Calculated properties

Compound & System & Functional & Remark & ΔG(separated reactants → reactant complex) at 25 °C [kJ mol⁻¹] & G(TS1) − G(separated reactants) for Si–O bond formation with H transfer at 25 °C [kJ mol⁻¹] & Relative Gibbs energy of the intermediate adduct (25 °C, separated reactants taken as zero) [kJ mol⁻¹] & ΔG(25 °C) for separated reactants → TS2 (Si–Si and O–O cleavage with Si–O formation and H transfer) [kJ mol⁻¹] & Relative Gibbs energy of the post-reaction complex (25 °C, separated reactants as zero) [kJ mol⁻¹] \\
\hline
the aqueous oxidation of the Si-Si bond of SiHF-Si on an edge of a ten-atom cage cut from silicon and capped with H, as on a (100) face (a cluster model of silicon) by H2SO5 & 3 further explicit waters, etchant at 1 mol/L, its parts already together, multistep oxidation & PBE0-D3(BJ)/SMD//B3LYP-D4 & this method missed its lab check & 30.2 & 89.1 & 79.8 & 89.2 & -453.3 \\